Computed values

Ca₂CdO₃(101̄0) (space group P3̄m1) (d_slab = 8.8 Å) was studied in GGA-PBEsol, where its electron affinity equals 2.6 eV.

Within GGA-PBEsol, Ba₂IrCuS₆ (space group I4/m) is found to have a density of 5.475 g/cm³, a mean distance to the nearest neighbour of 2.432 Å, a lattice constant a of 5.976 Å, a lattice constant c of 12.28 Å and a mean distance from S to its nearest neighbour of 2.250 Å.

ZrCo₂P₂(100) (space group I4/mmm) (d_slab = 3.7 Å) was studied in HSE, where its net moment equals 0.6 μB/atom.

A neutral interstitial O atom in Au₃Ag₇Sn (space group P3m1) (supercell size: 33 atoms, reference: pure elements) was studied in GGA-PBEsol (remark: doubtful: a reported test of magnetic order or of stability may not show what is said of it), where its defect formation energy equals -0.5 eV.